Computed values

According to rev-vdW-DF2, NH2 on the Ru(0001) surface at a hexafluoroacetylacetonate precoverage of 1.3 nm⁻² (1.59 nm² cell, hfac: hexafluoroacetylacetonate) has a net Bader charge of the adsorbate of -0.29 e, a ΔWF on adsorption of -0.22 eV and a wavenumber of the stiffest harmonic adsorbate mode of 3403 cm^-1.

According to rev-vdW-DF2, the CH3CCHC adsorbate on Rh(100) has a net Bader charge of the adsorbate of -0.41 e, a Δφ on adsorption at 1.16 nm² per adsorbate of -0.56 eV and a wavenumber of the stiffest harmonic adsorbate mode of 2997 cm^-1.